Simulation summary

* a-Al₂O₃ (7.2 OH/nm²), full inhibitor layer of butylamine (bound by BuNH2 + OH* → C4H10N* + H2O), 1.11 nm² cell, 3.6 molecules per nm²: HSE06-D3(BJ)//r2SCAN+rVV10 (remark: r2SCAN+rVV10 missed its lab check on layers' densities and losses; one patch of a glass that a learned potential made; some protons have moved; the full layer is unfavourable at 200 °C and 100 Pa; the slab has a lower form) mean reaction energy per molecule -0.06 eV, reaction energy of putting back the most weakly held molecule 0.19 eV
* amorphous InGaZnO4 (cooled at 270 K/ps), Ga atom (neighbours O at 1.84, 1.87 and 1.87 Å; nearest metal Zn at 3.16 Å; 1.81 Å from the defect) with the most spin in its sphere at an O vacancy (charge +1; the missing O was bonded to 1 In, 1 Ga and 2 Zn; nearest metals Ga at 1.8 Å, In at 2.1 Å, Zn at 2.3 Å, Zn at 2.5 Å and In at 3.6 Å): HSE06 on r2SCAN geometries (remark: not checked against measurements; a learned potential made the glass; this method's Ga and In couplings were 30 to 70% too small in two measured radicals; the isotropic part lacks core polarization; this form is never the stable one in HSE06) isotropic ⁶⁹Ga hyperfine coupling 1393 MHz, principal ⁶⁹Ga hyperfine value (smallest in size) 1336 MHz, principal ⁶⁹Ga hyperfine value (middle in size) 1341 MHz, principal ⁶⁹Ga hyperfine value (largest in size) 1502 MHz
* Rh (Fm3̄m), bound vacancy–bromine pair, vacancies in equilibrium, under 1 bar of Br2, if no compound forms: RPBE on rescaled r2SCAN geometries (remark: not checked against measurements) log10 of the solubility in Br atoms per host atom (100 °C) -45.8, log10 of the solubility in Br atoms per host atom (400 °C) -26.9, log10 of the solubility in Br atoms per host atom (800 °C) -18.2
* Ga₂O₃ with an amorphous structure, O atom (bonded to 3 Ga; 2.92 Å from the defect) at an O vacancy holding one H (charge -1; as H on metal; the missing O was bonded to 3 Ga; nearest metals Ga at 1.3 Å, Ga at 1.6 Å, Ga at 2.6 Å, Ga at 3.5 Å and Ga at 3.5 Å): DFT-r2SCAN (remark: not checked against measurements; a learned potential made the glass; metals trap two of the electrons, and in HSE06 such forms are almost never as stable as charge +1; without the cell's charged background, about 0.2 eV higher per unit of positive charge; with the core hole its sign may differ) initial-state O 1s binding-energy shift (relative to its element's mean in the defect-free film) -0.24 eV, initial-state O 1s binding-energy shift (relative to the same atom without the defect) -0.07 eV
* one Ti adatom at the A step of Ni(111), the step with a square microfacet: RPBE (remark: the same calculation in r2SCAN+rVV10 missed its lab check on metal adatoms) adsorption energy at the step's foot, from the free atom (negative if bound) -5.709 eV
* C at the coherent Rh(111)/Ru(0001) interface, most stable interstitial site, one solute atom per 0.75 nm², matched at 1:1 surface cells, rotated by 0°, Ru strained by -0.6% and -0.6%: DFT-r2SCAN (remark: not checked against measurements; an idealized interface, with no sites tried inside the Ru) segregation energy from an interstitial site in bulk Rh (negative if bound) -0.08 eV
* amorphous In-Ga-Zn-O (In:Ga:Zn = 1:3:2), O atom (bonded to 2 In and 2 Ga; 3.28 Å from the defect) at interstitial H (charge -1; as a hydroxyl; nearest metals Ga at 2.4 Å, Zn at 2.7 Å, Ga at 2.9 Å, In at 3.1 Å and In at 3.2 Å): LAK on r2SCAN geometries (remark: such values missed their lab check; a learned potential made the glass; metals trap two of the electrons, and in HSE06 such forms are almost never as stable as charge +1; includes a lasting rearrangement of the glass) quadrupole coupling C_Q of ¹⁷O -1.92 MHz
* breakdown of CH₃CO already adsorbed on molybdenum (111) into CH₃* and CO*: harmonic transition-state theory on optB88-vdW//rev-vdW-DF2 (remark: the same calculation in rev-vdW-DF2 missed its lab check on barriers) log10 of the forward rate constant in s⁻¹ (200 °C) 6.5, log10 of the forward rate constant in s⁻¹ (300 °C) 7.7, log10 of the forward rate constant in s⁻¹ (400 °C) 8.6, log10 of the backward rate constant in s⁻¹ (300 °C, per site at unit coverages) 3.8
* bare TiN(100), reaction C5H13O2Si* + H2 → C5H14O2Si + H* at a full inhibitor layer of trimethoxy(propyl)silane (bound by Si(nPr)(OMe)3 → SiC5H13O2* + CH3O*; 1.7 per nm²), 1.78 nm² cell: rev-vdW-DF2//r2SCAN+rVV10 (remark: r2SCAN+rVV10 missed its lab check on layers' densities and losses) reaction energy (from the separated reactants to the separated products) 1.95 eV
* Cu (Fm3̄m), exchange of a solute Nb atom with a neighboring Cu vacancy, 2.53 Å jump with fractional vector 0, 0.5, 0.5: PBEsol + a wind-force scattering model (remark: the same calculation in r2SCAN missed its lab check; may depend on the cell's size) electron-wind coefficient K, the wind's effective charge times the resistivity (negative if pushed along the electron flow) (current along the jump) -664 μΩ cm
* clean Si(001)-2×1 with rebonded SB steps, reaction SiH2Cl2(g) → SiHCl2* + H* (dissociative adsorption) at two neighbouring rebonded atoms at a step's foot (bare Si and bare Si), 4.73 nm² cell: rev-vdW-DF2//r2SCAN+rVV10 (remark: not checked against measurements; a structure isn't fully relaxed; its electronic state is in doubt; the steps were kept buckled, though a level form with spins is lower in some methods) reaction energy (from the separated reactants to the product) -2.27 eV
* t-HfO₂ (001) slab in vacuum (P42/nmc, 4 cation layers), indexed on a 3.6 × 3.6 × 5.2 Å cell, with 2 × (O replaced by 2 F) on each face per 25 Å² cell: PBEsol on r2SCAN+rVV10 geometries (remark: not checked against measurements) energy of the crystal that it was cut from relative to the bulk monoclinic (P21/c) phase 134.8 meV per cation
* Ni3 on θ-TaN(0001) terminated by a full NH layer in place of the next N, lowest form found, unreacted with the surface: DFT-PBEsol (remark: the same calculation in r2SCAN+rVV10 missed its lab check; a much lower form may have been missed; rests on an intact structure that is metastable against reacting with the surface; an idealized termination) binding energy per atom against isolated adatoms (positive if bound) 0.04 eV, energy to detach one atom as an isolated adatom 1.11 eV, energy per atom relative to the bulk metal 2.14 eV, binding energy per atom against free atoms (positive if bound) 3.32 eV
* amorphous In-Ga oxide (In:Ga = 1:1), Ga atom (neighbours O at 1.83, 1.84 and 1.86 Å; nearest metal Ga at 3.09 Å; 1.74 Å from the defect) at an O vacancy (charge +1; the missing O was bonded to 1 In and 2 Ga; nearest metals Ga at 1.7 Å, In at 1.9 Å, Ga at 2.5 Å, Ga at 3.3 Å and In at 3.4 Å): LAK on r2SCAN geometries (remark: not checked against measurements; a learned potential made the glass; the isotropic part lacks core polarization; this form is never the stable one in HSE06) isotropic ⁶⁹Ga hyperfine coupling 788 MHz, principal ⁶⁹Ga hyperfine value (smallest in size) 732 MHz, principal ⁶⁹Ga hyperfine value (middle in size) 734 MHz, principal ⁶⁹Ga hyperfine value (largest in size) 897 MHz
* gas-phase dissociative electron attachment e⁻ + WO2Et2 → WO2Et⁻ (rearranged) + C2H5: ωB97M-V//ωB97X-D3(BJ) (remark: not checked against measurements) thermochemical threshold energy at 0 K 0.11 eV
* Ta₂C (P3̄m1), cobalt diffusion via vacancies, on Ta's site, paired with a vacancy of Ta, rich limits set by the pure elements or spontaneous vacancies, ignoring other compounds: DFT-r2SCAN (remark: this method missed its lab check; diffusion in real samples may be far faster) activation energy of diffusion with equilibrium vacancies (Ta-rich) 7.76 eV, activation energy of diffusion with equilibrium vacancies (C-rich) 6.66 eV
* P63mc 4H-SiC with 2.78% As occupancy of the Si sublattice (1.3×10²¹ cm⁻³), periodic array of neutral dopants, site beside 4 C (quasi-cubic), at the undoped r2SCAN lattice, site symmetry 3m, no spin-orbit coupling: LAK on r2SCAN geometries (remark: the same calculation in HSE06 missed its lab check; another form is close in energy, and other methods may prefer it) theoretical change in the band gap (undoped host with as many electrons in jellium) -0.034 eV, optical effective mass (undoped host with as many electrons in jellium) 0.454 m_e, unscreened plasma energy (undoped host with as many electrons in jellium) 2.02 eV
* 3-layer stack of H-MoTe2 in AbA BcB CaC stacking, sites lettered from the bottom, anions in capitals: optB86b-vdW (remark: not checked against measurements) valence band maximum relative to the vacuum above -5.031 eV, conduction band minimum relative to the vacuum above -4.122 eV
* Ag₂SrSi₂ (I4/mmm): DFT-r2SCAN (remark: not checked against measurements) share of the projected density of states at the Fermi level (Sr s orbitals) 1 %, share of the projected density of states at the Fermi level (Sr p orbitals) 1 %, share of the projected density of states at the Fermi level (Sr d orbitals) 7 %, share of the projected density of states at the Fermi level (Ag s orbitals) 4 %, share of the projected density of states at the Fermi level (Ag p orbitals) 6 %, share of the projected density of states at the Fermi level (Ag d orbitals) 11 %
* gas-phase dissociative electron attachment e⁻ + InCl3(PMe3) → InCl3⁻ + PMe3: B2GP-PLYP-D3(BJ)//ωB97X-D3(BJ) (remark: not checked against measurements) thermochemical threshold energy at 0 K -0.80 eV
* gas-phase electron-impact dissociative ionization RuHCl₂ + e⁻ → Cl⁺ + RuHCl + 2e⁻: CCSD(T)//ωB97X-D3(BJ) (remark: not checked against measurements; a ground state's spin is unsure) thermochemical threshold energy at 0 K 16.72 eV
* gas-phase ion-pair formation e⁻ + SeCl(OMe) → SeCl⁻ + OCH3⁺ (rearranged) + e⁻: CCSD(T)//ωB97X-D3(BJ) (remark: not checked against measurements) thermochemical threshold energy at 0 K 7.10 eV
* the reaction BOH* → OH* + B* on Ru(0001): harmonic transition-state theory on rev-vdW-DF2 (remark: this method missed its lab check on barriers) log10 of the forward rate constant in s⁻¹ (200 °C) -7.7, log10 of the forward rate constant in s⁻¹ (300 °C) -4.3, log10 of the forward rate constant in s⁻¹ (400 °C) -2.0, log10 of the backward rate constant in s⁻¹ (300 °C, per site at unit coverages) 5.6
* Hg₂Cs (Imma), r2SCAN structure, axes a < b < c: DFT-PBEsol product ρλ of resistivity and mean free path (constant mean free path, along a) 22.6 ×10⁻¹⁶ Ω m², product ρλ of resistivity and mean free path (constant mean free path, along b) 30.7 ×10⁻¹⁶ Ω m², product ρλ of resistivity and mean free path (constant mean free path, along c) 33.5 ×10⁻¹⁶ Ω m², product ρλ of resistivity and mean free path (constant mean free path, from the conductivity's mean over directions) 28.2 ×10⁻¹⁶ Ω m²
* elementary step Mo(PF₃)₅* → Mo(PF₃)₄* + PF₃* over the Si termination of hexagonal MoSi₂(101̄1): r2SCAN+rVV10//rev-vdW-DF2 (remark: the same calculation in rev-vdW-DF2 missed its lab check) activation barrier from the adsorbed reactant 0.84 eV
* the reaction WBr5(g) + 3/2 Si3H8(g) → WSi2(s) + 5/2 SiBr2(g) + 6 H2(g): ωB97M-V with measured sublimation enthalpies and rev-vdW-DF2's formation energy of the solid (remark: this method missed its lab check) reaction enthalpy at 298 K -2.16 eV
* aqueous [Cu(C₂H₄NO₂)₂(H₂O)] complex, square pyramidal, doublet, ligand bound by 2 amine N and 2 carboxyl O; ligand, in any protonation state: glycinate: ωB97M-V/SMD//B3LYP-D4 with no outer waters HOMO energy -9.467 eV, LUMO energy (may be a diffuse state) -0.068 eV, continuum solvation energy -179.6 kJ/mol, dipole moment 3.66 D
* Si₂N₂O (Cmc2₁), (Hᵢ + V_Si) complex, charge -2, spin 1/2, about C1 symmetry, nucleus: N with 3 Si at 1.72 to 1.75 Å, 2.65 Å from the atom with the most spin: DD-PBE0 on HSE06 geometries isotropic ¹⁴N hyperfine coupling a 9.41 MHz, axial ¹⁴N hyperfine coupling b (A∥ = a + 2b) 4.27 MHz, quadrupole coupling eQVzz/h of ¹⁴N -1.96 MHz, net spin on the atom (in its Voronoi cell) 0.073 electrons
* Sc/Nb co-substituted ZrO₂ (monoclinic, P21/c) with cation fractions of 3.12% and 3.12%, respectively, stress-free, one quasi-random Zr30ScNbO64 cell: DFT (LDA) (remark: not checked against measurements) shortest edge of the pseudocubic cell 5.077 Å, middle edge of the pseudocubic cell 5.173 Å, longest edge of the pseudocubic cell 5.234 Å
* removal of one oxygen atom from an isolated SO₂Cl₂ molecule to leave SOCl₂: ωB97M-V//ωB97X-D3(BJ) (remark: not checked against measurements) bond dissociation energy at 0 K 3.96 eV
* bare Si(100), with buckled dimers (p(2×2)) versus amorphous Si3N4 with 4.3 NH2 and 4.3 NH per nm², initial uptake of AsH3 with no inhibitor, precursor at 10 Pa: transition-state theory on r2SCAN+rVV10 (no better than guessing on published processes) (remark: this method missed its lab check on sticking probabilities; first steps on ideal surfaces, not a film's selectivity; one patch of a glass that a learned potential made; the limits are for a further step that takes 1 s or no time; the slab has a lower form; this approach missed its lab check on selectivity) lower limit of log10 of the uptake rate on bare Si over that on Si3N4 (400 °C) 9.1, lower limit of log10 of the uptake rate on bare Si over that on Si3N4 (500 °C) 7.4, lower limit of log10 of the uptake rate on bare Si over that on Si3N4 (600 °C) 5.1, upper limit of log10 of the uptake rate on bare Si over that on Si3N4 (400 °C) 16.1, upper limit of log10 of the uptake rate on bare Si over that on Si3N4 (500 °C) 15.1, upper limit of log10 of the uptake rate on bare Si over that on Si3N4 (600 °C) 15.3
* O + Pb system (two neutral atoms in free space), lowest electronic state found, relative to the separate atoms: scalar-relativistic LDA (remark: not checked against measurements) interaction energy (0.5 Å apart) 1035.3 eV, interaction energy (0.6 Å apart) 576.7 eV, interaction energy (0.7 Å apart) 334.5 eV, interaction energy (0.8 Å apart) 200.7 eV